Calculated properties

Q: What does r2SCAN meta-GGA give for a (001)-oriented surface of VO2(M1) (terminated by 2 O over V)?
A: The work function is 5.18 eV.
In experiments on VO2 (P21/c), the work function is 4.81 eV.